Calculated properties

Crystal & Space group & Method & Result & experimental value \\
\hline
TiV2O6 & P42/mnm & r2SCAN+U, with HSE06's ε∞ & wavenumber of the highest vibrational mode at the Brillouin zone center with TO–LO splitting 880 1/cm; greatest of the three principal refractive indices 2.68 & - \\
GeSe & R-3m & HSE06, on the structure from r2SCAN+D4, of the electrons alone, at long wavelengths & Δn (HSE06) 1.549; refractive index n (HSE06) 3.752 & GeSe (Pnma): refractive index = 4.25 (at 589 nm) \\
Ti5Cd2C3 & R-3m & DFT (PBEsol) & electrical resistivity of a square nanowire 8 nm wide at room temperature 20.4 micro-ohm cm & - \\
MgAlSiAs3 & C2221 & DFT (r2SCAN) & modulus of elasticity in shear 37 GPa; Young's modulus 93 GPa & - \\
OsB4 & I41/acd & hybrid DFT (HSE06) & formation energy -0.1 eV atom⁻¹ & - \\
Ti7N8 & Fm-3m & r2SCAN, from the optical spectrum & plasma frequency of the Drude term 5.36 eV & - \\
molybdomenite (PbSeO3) & - & r2SCAN+rVV10 & modulus of elasticity in shear 23 GPa; Young's modulus 60 GPa & - \\
SnO(100) surface & P213 & DFT (r2SCAN) & surface formation energy 0.5 J m-2 & - \\